Computed values

When La4Ni3Pb4 [R3] is calculated with LDA, the density of states within about 0.4 eV of the Fermi level is 0.783 states/eV per atom.
When YLuW2N6 [C2/c] is calculated with HSE06, the calculated band gap is 3.21 eV.
When copper-site aluminum (12-fold site) in η-carbide-type Ti₃Cu₃O (1 in 12) is calculated with HSE03 (remark: doubtful: the average over energy may be far from the value at the Fermi level itself, and can even change the other way), the density of states within about 0.4 eV of the Fermi level is 0.664 states/eV per atom.
We ran PET-MAD-S 1.6+D3(BJ) (machine-learned potential) on the (10-10) surface of Ga3Al2SbN3As3 [P31m] (10.3 Å film) and found that its surface energy is 0.08 J/m².
When selenium-site chlorine (site 1 of 7) in ZrSn₃SSe₇ [P1] (1 in 14) is calculated with MACE-MPA-0+D3(BJ) (machine-learned potential), the substitution energy is -1.33 eV.
We ran r2SCAN on sulfur-site antimony (site 1 of 2) in GaPO₂S₂ [P1] (1 in 12) and found that its net spin moment of the cell is 1 μB and its largest spin moment on one atom is 0.330 μB.
We ran r²SCAN-L on the (100) surface of Mg2CdZn2Se5 [I-4m2] (4.1 Å film) and found that its ionization potential is 5.89 eV.
We ran HSE12s on the (110) surface of AuCu2Zn [Pmm2] (4.3 Å film) (remark: doubtful: it includes the strain energy of another functional's geometry) and found that its surface energy is 0.89 J/m².
When indium-site titanium (4-fold site) in orthorhombic barium indate (1 in 8) is calculated with PBEsol, the substitution energy is -4.40 eV.
We ran BEEF-vdW on Ti3Pt2Ni [P21/m] (remark: doubtful: it includes the strain energy of another functional's geometry) and found that its formation energy is -0.68 eV per atom.
We ran r²SCANh+SOC on selenium-site tellurium (6-fold site) in α-bismuth selenide (1 in 21) and found that its calculated widest gap near the Fermi level is 0.268 eV and its calculated gap between filled and empty levels is 0.268 eV. As measured, undoped Bi2Se3 (tetradymite type, R-3m) has a band gap of 0.28 eV.
When niobium-site molybdenum in double perovskite barium dysprosium niobate (1 in 4) is calculated with PBEsol, the lattice constant a is 8.397 Å, the mean distance from the doped site to its 6 nearest neighbours is 1.960 Å and the change in volume per atom is -0.558 %.
When a neutral tin self-interstitial in InSnSe₃ [P1̄] (30-atom cell) is calculated with LDA (remark: doubtful: the average over energy may be far from the value at the Fermi level itself, and can even change the other way), the density of states within about 0.4 eV of the Fermi level is 0.202 states/eV per atom.
We ran HSE06 on the (001) surface of Co6Cu [C2/m] (14.7 Å film) (remark: doubtful: it includes the strain energy of another functional's geometry) and found that its surface energy is 2.03 J/m².
When Sc8Te11Se [C2] is calculated with HSE06, the density is 5.166 g/cm³, the mean distance to the nearest neighbour is 2.854 Å, the lattice constant a is 11.55 Å, the lattice constant b is 8.306 Å, the lattice constant c is 13.63 Å and the β of the conventional cell is 115.0 °.
When the (001) surface of BaIrP [Cmce] (11.5 Å film) is calculated with HSE06, the density of states within about 0.2 eV of the Fermi level is 0.465 states/eV per atom.
We ran mBEEF on a (001) thin film of SrIr₄Ga₂Ge₄ (about 9 Å thick (on the ordered crystal's own axes), with Sn for the outermost Ge) and found that its work function is 4.85 eV.
We ran SCAN+rVV10 on the (11-20) surface of Li2Ba2PSb [P-6m2] (9.4 Å film) and found that its ionization potential is 3.06 eV.
When W2TiMoTe8 [Pmm2] is calculated with N12, the density of states within about 0.4 eV of the Fermi level is 0.486 states/eV per atom.
We ran r2SCAN on a neutral palladium-on-lithium antisite in LiPd₂ [Fd3̄m] (24-atom cell) and found that its mean outward shift of the defect site's first shell of neighbours is -0.036 Å and its largest shift of a host atom is 0.106 Å.
We ran HSE06 on oxygen-site arsenic (site 2 of 3) in WPO₅ [C2/c] (1 in 20) (remark: doubtful: the cells may differ in a second way, such as a distortion that only some of them made, so their differences needn't come from the stated change) and found that its density of states within about 0.4 eV of the Fermi level is 0.201 states/eV per atom.
When Cl substituting for Te in ScSbTe [I4/mmm] (1 in 10) is calculated with PBEsol (remark: doubtful), the substitution energy is -0.84 eV.
We ran B3LYP on a neutral oxygen vacancy (3-fold site) in CrVO4-type aluminum phosphate (48-atom cell) and found that its calculated widest gap near the Fermi level is 6.199 eV and its calculated gap between filled and empty levels is 6.199 eV. Experiment gives undoped AlPO4 (phase not stated) an optical gap of 8.1 eV.
We ran PBEsol on a (010)-oriented baddeleyite-type scandium oxyfluoride surface (5.1 Å film) and found that its surface energy is 2.03 J/m².